DFT results

Task: estimate the r2SCAN+rVV10 result for aluminum oxide bromide (AlOBr) in #45.
Answer: formation energy -2.40 eV/atom